First-principles data

r²SCAN+rVV10 gives the reaction Mo(CO)6 → Mo(CO)5* + CO at a full inhibitor layer of trimethoxy(phenyl)silane (bound by SiPh(OMe)3 + H* → SiC8H11O2* + CH4O; 2.1 per nm²), less one molecule per cell, on amorphous SiO2 with 4.1 OH per nm² (1.45 nm² cell) (remark: not checked against measurements; one patch of a glass that a learned potential made; the reference layer relaxed to a lower form; the slab has a lower form) a transition-state energy relative to the separated reactants of 0.53 eV, a barrier height measured from the adsorbed state of 1.26 eV, a change in transition-state energy on inhibition, inhibited minus uninhibited, most favourable site on each surface of 0.15 eV, a reaction energy before product desorption, relative to the separated reactants of 0.15 eV and a ΔE_rxn (separated reactants → separated products) of 0.27 eV.

rev-vdW-DF2//r²SCAN+rVV10 gives the reaction [C2H5S2]* + MoO2Cl2 → Cl* + [C2H5S2]MoO2Cl at a full inhibitor layer of 1,2-ethanedithiol (bound by ethanedithiol + OH* → C2H5S2* + H2O; 2.7 per nm²), less one molecule per cell, on OH-terminated amorphous Al2O3 (7.2 OH nm⁻²) (A = 1.11 nm² per cell) (remark: not checked against measurements; one patch of a glass that a learned potential made; the slab has a lower form) a transition-state energy relative to the separated reactants of -0.60 eV, a barrier height measured from the adsorbed state of 0.71 eV, a reaction energy before product desorption, relative to the separated reactants of -1.18 eV and a ΔE_rxn (separated reactants → separated products) of -0.26 eV.

rev-vdW-DF2//r²SCAN+rVV10 gives the reaction [C6H6N]* + HfCl4 → Cl* + [C6H6N]HfCl3 at a full inhibitor layer of aniline (bound by aniline + OH* → C6H6N* + H2O; 4.2 per nm²), less one molecule per cell, on amorphous HfO2 with 6.7 OH per nm² (1.19 nm² cell) (remark: not checked against measurements; from a constrained structure, not a true saddle; one patch of a glass that a learned potential made; the products lie above the transition state) a transition-state energy relative to the separated reactants of 0.01 eV.

r²SCAN+rVV10 predicts that the reaction N-H* + HfCp(NMe2)3 → N-Hf(C5H5)(NMe2)2* + HNMe2 (HfCp(NMe2)3 = (cyclopentadienyl)tris(dimethylamido)hafnium) at a full inhibitor layer of benzenethiol (bound by PhSH + NH2* → C6H5S* + NH3; 3.4 per nm²) on amorphous Si3N4 with 4.3 NH2 and 4.3 NH per nm² (1.16 nm² cell) (remark: not checked against measurements; from a constrained structure, not a true saddle; its edge-sharing tetrahedra may be unusually reactive; one patch of a glass that a learned potential made; the slab has a lower form) has a transition-state energy relative to the separated reactants of 6.41 eV, a barrier height measured from the adsorbed state of 7.14 eV and a change in transition-state energy on inhibition, inhibited minus uninhibited, most favourable site on each surface of 6.89 eV.

rev-vdW-DF2//r²SCAN+rVV10 gives the reaction Mo(cht)(CO)3 → Mo(cht)(CO)2* + CO* (Mo(cht)(CO)3 = tricarbonyl(cycloheptatriene)molybdenum) at a full inhibitor layer of 3-hexyne (bound by hexyne → C6H9* + ½ H2; 3.4 per nm²) on bare W(110) (1.48 nm² cell) (remark: not checked against measurements; an unconfirmed saddle) a transition-state energy relative to the separated reactants of 1.40 eV, a barrier height measured from the adsorbed state of 1.92 eV and a change in transition-state energy on inhibition, inhibited minus uninhibited, most favourable site on each surface of 6.62 eV.

optB88-vdW//r²SCAN+rVV10 predicts that the reaction HfCp(NMe2)3 → Hf(C5H5)(NMe2)2* + NMe2* (HfCp(NMe2)3 = (cyclopentadienyl)tris(dimethylamido)hafnium) at a full inhibitor layer of C6H6 (bound by C6H6 → C6H6*; 2.5 per nm²) on clean (0001) facet of Ru (A = 1.57 nm² per cell) (remark: not checked against measurements; includes a rearrangement of the surface; the inhibitors move aside, over an unknown barrier) has a transition-state energy relative to the separated reactants of 1.45 eV, a barrier height measured from the adsorbed state of 2.41 eV and a change in transition-state energy on inhibition, inhibited minus uninhibited, most favourable site on each surface of 3.16 eV.